Calculated properties

Formula; Space group; Case; Method; Remark; Result
Hf2TaPtSi4; Pmm2, #25; -; HSE; doubtful: it includes the strain energy of another functional's geometry; energy of formation -0.44 eV per atom
Hf4Fe3Zn; P4/mmm, #123; -; r²SCAN; -; "shear modulus (Hill average) 88.76 GPa; Young's modulus (Hill average) 225.6 GPa; elastic constant C11 312.7 GPa; elastic constant C12 86.12 GPa; elastic constant C13 104.5 GPa; elastic constant C33 264.8 GPa"
Mg3Cd4Se7; R3m, #160; -; PET-MAD-S 1.6 (machine-learned potential); -; lowest optical phonon at the zone centre (negative if imaginary) 20.94 cm⁻¹
Ti2N2Se; P63/mmc, #194; on the lattice of Hf2N2Se; SevenNet-l3i5 (machine-learned potential); -; "shear modulus (Hill average) 16.06 GPa; Young's modulus (Hill average) 45.15 GPa; elastic constant C11 107.3 GPa; elastic constant C12 82.46 GPa; elastic constant C13 52.18 GPa; elastic constant C33 128.1 GPa"